Calculated properties

Calculations on Sr at the Hf position adjacent to W at the Hf position in monoclinic HfO$_{2}$ (P2$_{1}$/c, monoclinic) (charge -1, spin 1/2, about C1 symmetry, nucleus: O with 3 Hf at 2.08 to 2.37 Å, 1 W at 2.23 Å and 1 O at 2.33 Å, 2.23 Å from the atom with the most spin) with PBEsol on HSE06 geometries yield an a$_{iso}$(¹⁷O) of -1.32 MHz, a ¹⁷O anisotropic hfi parameter (A∥ − a)/2 of -3.05 MHz, a ¹⁷O quadrupolar coupling constant C$_{Q}$ of -1.99 MHz and a spin-up minus spin-down electron count in the atom's Voronoi cell of 0.028 electrons.
Calculations on Ta at the Zr position adjacent to Y at the Zr position in monoclinic ZrO$_{2}$ (P2$_{1}$/c, monoclinic) (charge +1, spin 1/2, about C1 symmetry, nucleus: O with 3 Zr at 2.03 to 2.18 Å, 2.77 Å from the atom with the most spin) with HSE06 hybrid DFT yield an a$_{iso}$(¹⁷O) of -9.61 MHz, a ¹⁷O anisotropic hfi parameter (A∥ − a)/2 of -9.56 MHz, a ¹⁷O quadrupolar coupling constant C$_{Q}$ of -1.32 MHz, a quadrupolar asymmetry parameter η$_{Q}$ of 0.76, a spin-up minus spin-down electron count in the atom's Voronoi cell of 0.055 electrons and a PAW-sphere s spin population of the atom of 0.002 electrons.
With r²SCAN on HSE06 geometries, we obtain for F on O's site next to N on O's site in α-Al2O3 (R-3c) (charge +1, spin 1/2, about C1 symmetry, nucleus: O with 4 Al at 1.85 to 2.02 Å, 2.64 Å from the atom with the most spin) (remark: in a test radical the isotropic part was over 25% off the all-electron value) an a$_{iso}$(¹⁷O) of -15.7 MHz and a ¹⁷O anisotropic hfi parameter (A∥ − a)/2 of -7.49 MHz.
Calculations on Co at the Y position in cubic Y$_{2}$O$_{3}$ (charge +2, spin 3, on the Y site with 6 O at a mean 2.28 Å, about C1 symmetry, nucleus: O with 1 Co at 1.85 Å and 3 Y at 2.47 to 2.59 Å, 1.85 Å from the atom with the most spin) with DD-PBE0 on HSE06 geometries (remark: a lower, rearranged state exists) yield an a$_{iso}$(¹⁷O) of -12.5 MHz, a ¹⁷O anisotropic hfi parameter (A∥ − a)/2 of -2.19 MHz, a ¹⁷O quadrupolar coupling constant C$_{Q}$ of -3.34 MHz and a spin-up minus spin-down electron count in the atom's Voronoi cell of 0.419 electrons.
Calculations on Pd at the Ti position in rutile TiO$_{2}$ (charge +1, spin 1/2, about C1 symmetry, nucleus: O with 3 Ti at 1.92 to 2.03 Å, 2.74 Å from the atom with the most spin, mean of 2 alike) with r²SCAN on HSE06 geometries (remark: a lower, rearranged state exists; in a test radical the isotropic part was over 25% off the all-electron value) yield an a$_{iso}$(¹⁷O) of -6.60 MHz and a ¹⁷O anisotropic hfi parameter (A∥ − a)/2 of -5.93 MHz.
Calculations on Ti at the Mg position adjacent to an O vacancy in Mg1 O1 (charge 0, spin 1, about C4v symmetry, nucleus: O with 5 Mg at 2.08 to 2.12 Å and 1 Ti at 2.14 Å, 2.14 Å from the atom with the most spin, mean of 4 alike) with r²SCAN on HSE06 geometries (remark: in a test radical the isotropic part was over 25% off the all-electron value) yield an a$_{iso}$(¹⁷O) of -3.86 MHz and a ¹⁷O anisotropic hfi parameter (A∥ − a)/2 of -2.65 MHz.
Calculations on Y on Hf's site next to a vacancy of O in HfZrO4 (Pc) (polar orthorhombic phase, Hf and Zr in alternate (001) planes, charge 0, spin 1/2, on the O site with 2 Hf and 1 Zr at a mean 2.11 Å, about C1 symmetry, nucleus: O with 2 Hf at 2.02 to 2.21 Å and 1 Zr at 2.15 Å, 4.05 Å from the atom with the most spin) with r²SCAN on HSE06 geometries (remark: in a test radical the isotropic part was over 25% off the all-electron value) yield an a$_{iso}$(¹⁷O) of -9.62 MHz and a ¹⁷O anisotropic hfi parameter (A∥ − a)/2 of -2.53 MHz.
Calculations on Ti on Ge's site in α-quartz GeO2 (P3121) (charge +1, spin 1/2, about C1 symmetry, nucleus: O with 1 Ge at 1.76 Å and 1 Ti at 1.77 Å, 2.89 Å from the atom with the most spin) with HSE06 hybrid DFT (remark: a lower, rearranged state exists) yield an a$_{iso}$(¹⁷O) of -8.28 MHz, a ¹⁷O anisotropic hfi parameter (A∥ − a)/2 of -10.9 MHz, a ¹⁷O quadrupolar coupling constant C$_{Q}$ of -3.94 MHz, a quadrupolar asymmetry parameter η$_{Q}$ of 0.74, a spin-up minus spin-down electron count in the atom's Voronoi cell of 0.066 electrons and a PAW-sphere s spin population of the atom of 0.002 electrons.